First-principles data

monoclinic Be1 Cl5 K1 Sr1 [No. 15] / r2SCAN+rVV10 / energy above the ground-state hull: 77 meV per atom / crystal binding energy relative to isolated atoms: 3.94 eV atom⁻¹ / density ρ: 2.28 g/cm3
orthorhombic Pb2 Se3 Sr1 [No. 71] / r2SCAN+rVV10 / E_form: -1.24 eV atom⁻¹